Cl on O's site in amorphous InGaZnO4 of low density (5.24 g/cm³), at an O site originally bonded to Ga at 1.84 Å, Ga at 1.84 Å, Zn at 2.04 Å | HSE06 (remark: a learned potential made the glass; not checked against measurements; one site in one model) | reaction energy for filling the oxygen vacancy with ½Cl$_2$ (charge state 0 → +1, Fermi level at the CBM, negative if favorable): -1.43 eV | reaction energy for filling the oxygen vacancy with ½Cl$_2$ (charge state +2 → +1, Fermi level at the CBM, negative if favorable): -2.39 eV